Computed values

compound; space group; case; theory; remark; result
Y3IrPd2Al3; P-62m, hexagonal; (10-10) surface plane, thickness t = 18.1 Å; PET-OMAD-S (machine-learned potential); -; surface energy γ 1.3 J/m²
MgIn6Sn2; P-3m1, trigonal; (11-20) surface plane, thickness t = 7.8 Å; PBEsol; -; "average nearest-neighbour interatomic distance 3.127 Å; distance between the top and bottom atomic planes of the slab 5.404 Å; shortest interatomic distance 3.019 Å"
Na6CdGe2; C2/m, monoclinic; neutral Na on the Cd site, periodic cell with 36 atoms; MS-B86bl; doubtful; mean density of states in a window of roughly ±0.4 eV centred on EF 0.276 states/eV per atom
Co4Pt3Ni; Immm, orthorhombic; -; HSE06; doubtful: it includes the strain energy of another functional's geometry; E_f -0.3 eV/atom